Computed values

## Ba₂PuNbO₆ (C2/m)
r2SCAN results
−ΔE_rxn for CO₂ uptake: 3.22 eV per molecule
relative mass taken up as CO₂ in the first step: 3.1 %

## La₂PtGe₆ (Amm2), compare: mixture
PBEsol against the same mixture results
ΔE vs. competing-phase mixture (PBEsol): 59 meV per atom

## Rb₂WAs₂ (Ibam)
r2SCAN results
net spin moment: 0.00 μB/atom

## Cs2CoH5 (Fmm2)
r2SCAN results
formation energy per atom: -0.09 eV/atom

## Cs3NiO2(O2)2 (Imma)
r2SCAN+U results
mass density: 3.95 g/cm^3
decomposition energy (negative if stable): 19 meV per atom

## Fr₄Sn₂S₅ (Cm)
HSE06 results
calculated band-gap energy: 2.92 eV

## Li₂TiN₂ (P3̄m1)
PBE results
mean atomic volume: 8.9 A^3/atom

## Mg4NiSiH4 (P-42m)
r2SCAN results
formation energy per atom: -0.23 eV/atom